{"formula": "gas-phase dissociative electron attachment e⁻ + tBuCOOH → (CH3)2CC(O)OH⁻ + CH3", "case": "parent molecule: pivalic acid", "xc": "CCSD(T)//ωB97X-D3(BJ)", "remark": "not checked against measurements", "thermochemical threshold energy at 0 K [eV]": 1.99}
{"formula": "a Si dangling bond (backed by two Si and one O) near the interface of HfO2 on Si(001)", "case": "0.4 Å into the Si from interface 1, the upper (001) face of Si against HfO2, total charge 0, reaction: Si• + HF → Si-F + H", "xc": "LC-ωPBE", "remark": "one path at one site in one model; the released atom ends up bonded, not free; an end point may not be fully relaxed; more than one step, with one saddle converged; the path dips below its start; the reactants have a lower arrangement; not checked against measurements", "forward barrier [eV]": 0.25}
{"formula": "the reaction SiH2F* → SiH2* + F* on Si-terminated tetragonal WSi2(112)", "xc": "harmonic transition-state theory on optB88-vdW//rev-vdW-DF2", "remark": "the same calculation in rev-vdW-DF2 missed its lab check on barriers", "log10 of the forward rate constant in s⁻¹ (200 °C)": 4.1, "log10 of the forward rate constant in s⁻¹ (300 °C)": 5.5, "log10 of the forward rate constant in s⁻¹ (400 °C)": 6.4, "log10 of the backward rate constant in s⁻¹ (300 °C, per site at unit coverages)": 2.1}
{"formula": "Si(111), with one H on each top Si atom, after replacing 7.8 H per nm² by Cl", "case": "reaction H(surface) + HCl(g) → Cl(surface) + H2(g), 1.15 nm² cell", "xc": "r2SCAN+rVV10", "remark": "this method missed its lab check on metals", "mean reaction energy (from zero up to this coverage) [eV]": -0.81, "mean reaction energy (from 5.2 per nm² up to this coverage) [eV]": -0.75}
{"formula": "the gas-phase dissociative ionization e⁻ + tBuOH → tBu⁺ + OH + 2 e⁻", "case": "parent molecule: tert-butanol", "xc": "B2GP-PLYP-D3(BJ)//ωB97X-D3(BJ)", "remark": "this method's mean absolute error is over its lab check's limit", "thermochemical threshold energy at 0 K [eV]": 10.65}
{"formula": "Ga-Zn-O in the amorphous phase (Ga:Zn at. ratio 1:2)", "case": "Zn atom (bonded to 4 O; 3.13 Å from the defect) at interstitial H (charge +1; as a hydroxyl; nearest metals Zn at 2.3 Å, Ga at 2.4 Å, Ga at 2.8 Å, Zn at 3.0 Å and Zn at 3.1 Å)", "xc": "DFT-r2SCAN", "remark": "not checked against measurements; a learned potential made the glass; includes a lasting rearrangement of the glass; without the cell's charged background, about 0.2 eV higher per unit of positive charge; with the core hole its sign may differ", "initial-state Zn 1s binding-energy shift (relative to its element's mean in the defect-free film) [eV]": 0.20, "initial-state Zn 1s binding-energy shift (relative to the same atom without the defect) [eV]": 0.01}
{"formula": "dissociative attachment process e + SnClBr₂ → Cl + SnBr₂⁻ in the gas phase", "xc": "B2GP-PLYP-D3(BJ)//ωB97X-D3(BJ)", "remark": "not checked against measurements", "thermochemical threshold energy at 0 K [eV]": 0.16}
{"formula": "beta-Si₃N₄", "sg": "P6₃/m", "case": "selenium on the nitrogen site, on the N site with 3 Si neighbours at a mean 1.74 Å, net spin 0 μB at charge +1 and 1 μB at charge 0, in a metastable form at charge 0", "xc": "DD-r2SCAN", "remark": "one charge is never the lowest (negative U); such values missed their lab check", "relaxation energy (charge +1, from the geometry of charge 0) [eV]": 1.85, "Huang Rhys factor (charge +1, from the geometry of charge 0)": 31, "effective phonon energy (charge +1, along the +1/0 configuration coordinate) [meV]": 57, "effective phonon energy (charge 0, along the +1/0 configuration coordinate) [meV]": 57, "emission width at 0 K (hole capture at charge 0) [eV]": 0.82}